First-principles data

Ti (space group P63/mmc), S interstitial at a prismatic ⟨a⟩ edge dislocation, Burgers vector 1/3⟨11-20⟩, line along [0001], glide plane (1-100), one defect per 9.2 Å of line
functional: PBEsol
d_NN(S) in the bulk: 2.28 Å
q_Löwdin(S), bulk: -0.06 e

W (space group Im-3m), interstitial S at the 1/2⟨111⟩ screw dislocation, Burgers vector 1/2⟨111⟩, line along ⟨111⟩, one defect per 8.2 Å of line
functional: PBEsol
nearest-neighbor distance of S at the dislocation core: 2.26 Å
Loewdin partial charge of the sulfur atom at the dislocation core: 0.35 e
lowest-energy site to core center distance: 1.4 Å
ΔV/V (Voronoi) of its most favorable site in the clean core: 2.8 %